Calculated properties

substitutional N on an O site near the amorphous HfO2/amorphous In2O3 interface, a-In2O3 side of interface 1, d = 5.5 Å by TASK (remark: one site in one model; shallow levels aren't counted; includes a wider rearrangement of the stack; a lower state of another sort isn't counted) -> stable defect charge at EF − EV = 0, with EV that of a-In2O3 7 e, stable defect charge for the Fermi level at the bottom of the conduction band of amorphous In2O3 4 e